DFT results

r²SCAN predicts that ZrMoO4 (P21/c, no. 14) has a formation energy of -2.88 eV/atom.
r²SCAN+rVV10 gives InNbF8 (P-1, no. 2) a formation energy of -3.13 eV/atom.
r²SCAN+U+rVV10 predicts that Mn(SO4)2 (P-3, no. 147) has a formation energy of -1.47 eV/atom.
r²SCAN predicts that KBaSb (F-43m, no. 216) has a formation energy of -0.98 eV/atom.
r²SCAN+rVV10 gives Ni2InSb3 (P2) (no spin) a formation energy of -0.16 eV/atom.
r²SCAN predicts that TiIr2O6 (Pnnm, no. 58) has a formation energy of -1.70 eV/atom.
r²SCAN+rVV10 predicts that Mg2Be2ON2 (R-3m, no. 166) has a formation energy of -1.76 eV/atom.
r²SCAN+rVV10 predicts that Bi4Ni3S9 (C2/m) has a formation energy of -0.42 eV/atom.
r²SCAN gives YBC (Cmcm) a formation energy of -0.55 eV/atom.
r²SCAN+U gives Cu3MnGa2Rh2O9 (P-6m2) a formation energy of -1.34 eV/atom.
r²SCAN gives CrThN2 (P4/mmm, no. 123) a formation energy of -1.37 eV/atom.
r²SCAN+rVV10 gives HoCCl6 (P21/m, no. 11) a formation energy of -1.48 eV/atom.
r²SCAN+rVV10 predicts that Mg2WSe4 (Cm) has a formation energy of -1.04 eV/atom.
r²SCAN+rVV10 predicts that Sn2Ge2Sb5 (R-3m, no. 166) has a formation energy of 0.10 eV/atom.
r²SCAN+U gives InTiO3 (P21/c, no. 14) a formation energy of -2.61 eV/atom.
r²SCAN+U gives CdFe2HfO6 (Pbcm, no. 57) a formation energy of -2.23 eV/atom.
r²SCAN predicts that Ba2Ti2Te5 (I4/mmm, no. 139) has a formation energy of -1.10 eV/atom.
r²SCAN predicts that Cs5GeO3(NH)(NH2) (C2/m, no. 12) has a formation energy of -1.04 eV/atom.
r²SCAN+rVV10 gives Ga3Te2 (P3m1, no. 156) a formation energy of -0.26 eV/atom.
r²SCAN gives Na4SrLa3Ta2V6O24 (R32, no. 155) a formation energy of -2.95 eV/atom.
r²SCAN predicts that CoPd7Se8 (P-4, no. 81) has a formation energy of -0.34 eV/atom.
r²SCAN predicts that Mn2AuGa (Fm-3m, no. 225) has a formation energy of -0.22 eV/atom.
r²SCAN+U predicts that CoSc2ZrO6 (Pcca, no. 54) has a formation energy of -3.35 eV/atom.
r²SCAN+rVV10 predicts that CuNi4Se5 (I4/mmm, no. 139) has a formation energy of -0.22 eV/atom.